Calculated properties

optB88-vdW//rev-vdW-DF2 run on the reaction Ni(CO)4* → Ni(CO)3* + CO* on Al/Ni-terminated NiAl(110) precovered with 12.8 Al per nm², 0.94 nm² cell (remark: the same calculation in rev-vdW-DF2 missed its lab check on clean surfaces' barriers; the saddle has no imaginary mode on a rigid slab; the surface itself rearranges; the clean surface was searched harder than the layer; the clean surface's value is doubtful) finished: transition-state destabilisation relative to the clean surface, both energies referenced to the gas (positive = less stable) = 1.22 eV
transition-state theory with Eckart tunneling on PBE0-D3(BJ)//ωB97X-D3(BJ) run on homogeneous gas reaction Pt(CH3)2(CO)2 + SiCl2 → Pt(SiCl2CH3)(CH3)(CO)2 (bond insertion) (remark: the same calculation in ωB97M-V missed its lab check on rates; overstated, as the saddle lies below the reactants; may be far slower at low pressure) finished: log10 k at 100 °C (high-pressure limit, k in cm³ molecule⁻¹ s⁻¹) = -11.9, log10 k at 200 °C (high-pressure limit, k in cm³ molecule⁻¹ s⁻¹) = -12.7, log10 k at 300 °C (high-pressure limit, k in cm³ molecule⁻¹ s⁻¹) = -13.1, log10 k at 400 °C (high-pressure limit, k in cm³ molecule⁻¹ s⁻¹) = -13.4